Calculated properties

Calculations on C on Si's site next to F on O's site in alpha-quartz SiO2 (P3221) (charge -1, C1 symmetry, local vibrational mode: the highest of 3, in a phonon gap) with r2SCAN (remark: its lab check passed, but had no case like this) yield a wave number within the harmonic approximation of 992 cm-1 and a vibrational frequency in the harmonic approximation with the defect's C labelled as ¹³C rather than ¹²C of 988 cm-1.
Calculations on the 24 Ga atoms in low-density a-InGaZnO₄ (ρ = 5.53 g/cm³) (non-defective cell, melt-quench realization 4) with r2SCAN with semicore states (remark: such values missed their lab check; a learned potential made the glass) yield an average magnitude of the ⁷¹Ga quadrupole coupling constant C_Q over all Ga atoms of 15.8 MHz and a site-averaged magnitude of the ⁷¹Ga NMR quadrupolar coupling C_Q (22 sites with 4 O in the first coordination shell) of 16.6 MHz.
With harmonic transition-state theory on RPBE//rev-vdW-DF2, we obtain for the reaction Ru(cyclo[CCHCHCHCH])(Cp)* → Ru(Cp)* + cyclo[CCHCHCHCH]* on Ru(0001) a log10 of the rate constant of the forward reaction in s⁻¹ at 200 °C of 5.4, a log10 of the rate constant of the forward reaction in s⁻¹ at 300 °C of 6.7, a log10 of the rate constant of the forward reaction in s⁻¹ at 400 °C of 7.7 and a log10 of the backward rate constant in site⁻¹ s⁻¹ at 300 °C and unit coverages of 8.2.
With transition-state theory on r2SCAN+rVV10, we obtain for one Ar atom in a-SiC:H with 42 at.% H (modeled as Si₄₀C₄₄H₆₀) (diffusion bottleneck in a single cell, its center 1.6 Å from the closest atom of the guest-free glass, closest contact d(Ar–H) = 2.02 Å) (remark: not checked against measurements; the glass is a bond-switching model; uncertain by an order of magnitude or more; a real film may be far more permeable) a log10 permeability coefficient (mol m⁻¹ s⁻¹ Pa⁻¹) for that cell at 25 °C, dilute gas of -37.6, a log10 permeability coefficient (mol m⁻¹ s⁻¹ Pa⁻¹) for that cell at 200 °C, dilute gas of -28.9 and a log10 permeability coefficient (mol m⁻¹ s⁻¹ Pa⁻¹) for that cell at 400 °C, dilute gas of -24.5.
Calculations on gaseous ZrCl2(SMe) (name: dichloro(methanethiolato)zirconium) with ωB97M-V//ωB97X-D3(BJ) (remark: not checked against measurements; a ground state's spin is unsure) yield an AEA (anion rearranges) of 1.31 eV.
With HSE06 on r2SCAN+rVV10 geometries, we obtain for Mg-doped polar orthorhombic HfO₂ (Pca2₁) with Mg on 3.12% of cation sites and charge-compensating vacancies on 1.56% of O sites (stress-free, Hf₃₁MgO₆₃ SQS supercell, one configuration) (remark: not checked against measurements) a calculated E_g (counting any defect levels) of 5.4 eV.
Calculations on phosphorus replacing gallium (P_Ga) in ZB GaAs (total magnetic moment 0 μB for q = +2 and 1 μB for q = +1) with r2SCAN yield a mass-weighted atomic displacement between the relaxed +2 and +1 charge states of 2.08 amu^½ Å and a maximum atomic displacement between charge states +2 and +1 of 0.10 Å.
With DD-PBE0 on HSE06 geometries, we obtain for copper replacing hafnium (Cu_Hf) in monoclinic HfO₂ (P2₁/c, monoclinic) (charge -1, spin 1, about C1 symmetry, nucleus: Cu with 6 O at 1.92 to 2.31 Å, part of the defect and with the most spin) (remark: transition-metal guests' couplings missed their lab check; the ground state is unsure; the orbital term is left out, and may be large) a ⁶³Cu anisotropic hyperfine constant b (A∥ = a + 2b) of -17.7 MHz.
Calculations on bilayer H-MoTe₂ at 0° twist with one layer sliding from the AbA BcB to the AbA CaC configuration (ε_biaxial = +1%, registry given bottom first, anions in caps) with optB86b-vdW (remark: not checked against measurements; sensitive to the choice of valence shells) yield an interlayer E_bind of 24.63 meV Å⁻², an interlayer sliding barrier of 23.38 meV per unit cell, a barrier height per unit area along the sliding path of 2.138 meV Å⁻² and a τ_max for interlayer sliding of 529 MPa.
Calculations on an interstitial chlorine atom (Clᵢ) in diamond cubic Si (Fd3̄m, cubic) (N_defect = 1e20 cm^-3, charge state +1, free-carrier scattering omitted) with HSE06 (partly with r2SCAN force constants) + T-matrix and Boltzmann transport (remark: the same calculation in r2SCAN missed its lab check on dopants that give free carriers; from a small supercell, whose images affect the defect strongly; rough, as an atom is too loosely held to be harmonic) yield a k_L (T = 300 K, boundary scattering length 20 nm) of 14.2 W m-1 K-1, a k_L (T = 300 K, boundary scattering length 100 nm) of 28.9 W m-1 K-1 and a k_L (T = 300 K, boundary scattering length 1000 nm) of 50.5 W m-1 K-1.
With RPBE, we obtain for a single Au atom adsorbed on the Cu(111) surface at a biaxial tensile strain of 1.5% (remark: the same calculation in r2SCAN+rVV10 missed its lab check on metal adatoms) an E_ads (vs. isolated atom, negative = bound) of -2.471 eV.
Calculations on the reaction MoO2I2(g) + 2/3 NH3(g) → Mo(s) + 1/3 N2(g) + O2(g) + 2 HI(g) with RPBE//rev-vdW-DF2 (remark: this method missed its lab check, putting depositions too far uphill) yield a reaction energy (electronic) of 6.08 eV, a Gibbs free energy of reaction at 200 °C and 1 bar partial pressure of each gas of 4.80 eV, a Gibbs free energy of reaction at 300 °C and 1 bar partial pressure of each gas of 4.59 eV and a Gibbs free energy of reaction at 400 °C and 1 bar partial pressure of each gas of 4.38 eV.